| crystal | symmetry | system | experiment | functional | theoretical band-gap energy [eV] |
|---|---|---|---|---|---|
| Al₂Ga₃P₂Sb₃ | Cm, monoclinic | - | - | PBE0@PBE | 1.7 |
| Cu₅W | P6₃22, hexagonal | - | - | WC | 0.0 |
| 2H-BaCoO3 | P63/mmc | -1% biaxial strain in the (0001) plane | - | PBE+rVV10L | 0.0 |
| Al₂NbCs₃B₃ | P-62m, hexagonal | at the lattice parameters of Cs₃NbAl₂C₃ | - | DFT (PBE) | 0.0 |
| Al₄Se₃S | P3m1, trigonal | at the lattice parameters of Ga₄Se₃S | - | PBE+D3(BJ) | 1.0 |
| cassiterite (SnO₂) | - | - | band gap 3.6 eV (tetragonal) | HSEsol | 2.3 |
| AlGaInN₃ | Cm, monoclinic | - | - | HSE06@PBE | 2.2 |
| Ti₃HfC₃N | R3m, rhombohedral | (0001) plane strained biaxially by -0.5% | - | DFT (LDA) | 0.0 |